Computed values

When the orthorhombic LaVO3(100) surface (8.2 Å slab) is calculated with EV93 (remark: not the ground state), the net spin moment is 0.40 μ_B/atom.
When CoCu4NiAl6 (space group P2/m) is calculated with MACE-MPA-0 (machine-learned potential), the cell volume per atom is 12.6 Å³/atom.
When the neutral Sn vacancy in TiNbZnSn (space group Pmmm) (32-atom supercell, elemental reference states) is calculated with r²SCAN, the defect formation energy is 2.82 eV.
We ran DFT-LDA on the Pb2Sn2SeTe3(100) surface (space group C2/m) (21.8 Å slab) (remark: doubtful: it includes the strain energy of another functional's geometry) and found that its specific surface energy is 0.60 J/m2.